DFT results

BaZrO$_3$ [I4/mcm, No. 140], Ga$_{Zr}$, substitution level 1/6; DD-RSH-CAM (remark: doubtful); net spin moment of the cell: 1 μB
La$_3$Pd$_4$Zn$_4$ [C2/m, No. 12]; DFT (r2SCAN); lattice constant a: 8.540 Å; lattice constant b: 14.43 Å; lattice constant c: 4.197 Å
ordered AlP$_{0.5}$As$_{0.5}$ [Pca2$_1$, No. 29]; DFT-PBEsol; longitudinal speed of sound in a polycrystal: 6.436 km/s; transverse speed of sound in a polycrystal: 3.687 km/s; elastic Debye temperature: 451.4 K
Cs2PtF6 [Fm-3m], (110) surface, 12.7 Å film; PBE0@PBE; computed band gap: 5.38 eV
AgSn$_2$Sb [R$\bar{3}$m, No. 166]; PET-OMat-S (machine-learned potential); lowest optical phonon at the zone centre (negative if imaginary): 72.26 cm⁻¹
Ca$_6$CuPtAu [P312, No. 149]; PET-MAD-S 1.6 (machine-learned potential); shear modulus (Hill average): 11.74 GPa; Young's modulus (Hill average): 31.27 GPa; highest zone-centre vibration of the computed cell: 210.6 cm⁻¹; energy of mixing from Ca6Pt2Au and Ca6Cu2Au in the P-31m structure: -4.917 meV/atom; Poisson's ratio (Hill average): 0.332; longitudinal speed of sound in a polycrystal: 3.463 km/s
La$_2$Ir$_4$CuP$_3$ [P$\bar{4}$m2, No. 115], Ca$_{La}$, substitution level 1/6; DFT (r2SCAN); lattice constant a: 4.132 Å; lattice constant c: 9.858 Å; mean distance from the doped site to its 16 nearest neighbours: 3.158 Å; change in volume per atom: -0.830 %
AuBi2Sb [R-3m]; HISS; density of states within about 0.2 eV of the Fermi level: 0.409 states/eV per atom; mean Fermi velocity: 13.52 10⁵ m/s